Formula  Symmetry  System  Method  Remark  Result
4H-silicon carbide  -  carbon interstitial neighboring the hydrogen interstitial, spin magnetic moments of 0 and 1 μB in charge states +1 and 0, respectively  HISS  such barriers missed their lab check, and real ones can be far lower  classical electron capture barrier at charge +1 from the configuration coordinate diagram 1.30 eV; Marcus-theory energy barrier to electron capture, initial charge +1 1.26 eV; classical barrier to hole trapping by the defect in charge state 0, from configuration-coordinate curves 0.60 eV; nonradiative hole capture barrier in the Marcus approximation, charge state 0 before capture 0.50 eV
c-silicon  -  silicon interstitial, total magnetic moment 1 μB for q = +1 and 0 μB for q = 0, metastable configuration at q = 0  r²SCAN  one charge is never the lowest (negative U); one vibration describes it poorly; from an extrapolated curve; such barriers missed their lab check, and real ones can be far lower  classical electron capture barrier at charge +1 from the configuration coordinate diagram 0.07 eV; classical barrier to hole trapping by the defect in charge state 0, from configuration-coordinate curves 0.00 eV
monoclinic gallia  -  niobium dopant on a gallium site, 6-fold O-coordinated Ga site, mean distance 2.00 Å, total magnetic moment 0 μB for q = +2 and 1 μB for q = +1  HSE06  from an extrapolated curve; such barriers missed their lab check, and real ones can be far lower  classical electron capture barrier at charge +2 from the configuration coordinate diagram 0.00 eV
HfO2  Pca21  N on O's site, on the O site with 4 Hf neighbours at a mean 2.18 Å, net spin 1 μB at charge 0 and 0 μB at charge -1, in a metastable form at charge 0  DD-r2SCAN  such barriers missed their lab check, and real ones can be far lower  classical electron capture barrier at charge 0 from the configuration coordinate diagram 2.33 eV; Marcus-theory energy barrier to electron capture, initial charge 0 2.43 eV; nonradiative hole capture barrier in the Marcus approximation, charge state -1 before capture 0.12 eV
monoclinic zirconium oxide  -  technetium dopant on a zirconium site, spin magnetic moments of 2 and 3 μB in charge states +1 and 0, respectively  HISS  from an extrapolated curve; such barriers missed their lab check, and real ones can be far lower  classical electron capture barrier at charge +1 from the configuration coordinate diagram 1.20 eV
rutile titania  P4₂/mnm  gallium dopant on a titanium site, spin magnetic moments of 1 and 0 μB in charge states 0 and -1, respectively  HISS  depends on the cell's size; the host also self-traps holes; from an extrapolated curve; such barriers missed their lab check, and real ones can be far lower  classical barrier to hole trapping by the defect in charge state -1, from configuration-coordinate curves 0.09 eV; nonradiative hole capture barrier in the Marcus approximation, charge state -1 before capture 0.08 eV
wurtzite gallium(III) nitride  -  tantalum interstitial, total magnetic moment 1 μB for q = +4 and 0 μB for q = +3, metastable configuration at q = +4  HISS  the same atoms are lower as another defect; an unsure charge correction; from an extrapolated curve; such barriers missed their lab check, and real ones can be far lower  classical electron capture barrier at charge +4 from the configuration coordinate diagram 1.54 eV
HfZrO4  Pc  Sc on Hf's site next to a vacancy of O, on the O site with 2 Hf + 1 Zr neighbours at a mean 2.11 Å, net spin 1 μB at charge 0 and 0 μB at charge -1, in a metastable form at charge -1  HSE06  such barriers missed their lab check, and real ones can be far lower  classical electron capture barrier at charge 0 from the configuration coordinate diagram 0.04 eV; Marcus-theory energy barrier to electron capture, initial charge 0 0.02 eV
ZB gallium(III) arsenide  -  gallium antisite on the arsenic site neighboring an arsenic vacancy, total magnetic moment 0 μB for q = +1 and 1 μB for q = 0, metastable configuration at q = 0  HISS  from an extrapolated curve; such barriers missed their lab check, and real ones can be far lower  classical electron capture barrier at charge +1 from the configuration coordinate diagram 0.03 eV